At the DFT (r2SCAN) level, Rh (fcc) sigma-9 (221)[1-10] symmetric tilt boundary containing P (area per solute atom of 0.87 nm²) (remark: not checked against measurements; the host has moments that may be an artifact) shows a free-surface segregation energy from a substitutional site in bulk Rh (negative if bound) (solute at its most stable site on either fracture surface) of -2.22 eV.
At the DFT (r2SCAN) level, S segregant at the coincidence interface between Rh(111) and β-Si3N4(0001) (1.56 nm² of interface per solute atom, surface cell ratio 25:3, relative rotation 30°, residual Si3N4 strain 2% / 2%) (remark: not checked against measurements; an idealized interface, with no sites tried inside the Si3N4; the host has moments that may be an artifact; includes a transfer of charge that parted faces wouldn't have) shows a free-surface segregation energy from a substitutional site in bulk Rh (negative if bound) (solute on the Si3N4 fracture surface) of -1.33 eV.
According to DFT (r2SCAN), P at the Rh/TiN coincidence phase boundary with (111) planes facing each other and Ti-terminated TiN (1.00 nm² of interface per solute atom, surface cell ratio 16:13, relative rotation 13.9°, residual TiN strain -0.4% / -0.4%) (remark: not checked against measurements; an idealized interface, with no sites tried inside the TiN; the conductor would break within itself first) has a free-surface segregation energy from a substitutional site in bulk Rh (negative if bound) (solute on the TiN fracture surface) of -1.82 eV.